First-principles data

| Formula | Space group | Method | Efficiency of an ideal solar cell 0.5 μm thick by direct absorption [%] |
|---|---|---|---|
| triclinic Ba2Cu2F12Fe | P-1 | r2SCAN+U shifted to the HSE06 gap | 7.8 |
| trigonal F6KRhTl | P312 | r2SCAN shifted to the HSE06 gap | 9.6 |
| CsPu2Br6 | C2/m | r2SCAN+rVV10 shifted to the HSE06 gap | 11.8 |
| triclinic Ba2Cu2F7 | P-1 | r2SCAN shifted to the HSE06 gap | 4.0 |
| triclinic C17H15BF2N2O2 | P-1 | r2SCAN+rVV10 shifted to the HSE06 gap | 9.2 |
| NpVF6 | Fm-3m | r2SCAN+U shifted to the HSE06 gap | 11.2 |
| C12H8Cl2N2 | P21/c | r2SCAN+rVV10 shifted to the HSE06 gap | 1.9 |
| orthorhombic Cl10Cs4OOs2 | Pbca | r2SCAN+rVV10 shifted to the HSE06 gap | 14.9 |